{"compound": "substitutional N at the O site in a-InGaZnO with In:Ga:Zn = 1:1:4", "method": "DD-PBE0", "remark": "a learned potential made the glass; not checked against measurements, and a related check on crystals missed; a single hole may be bound too weakly", "standard deviation over sites of the effective correlation energy U [eV]": 0.63}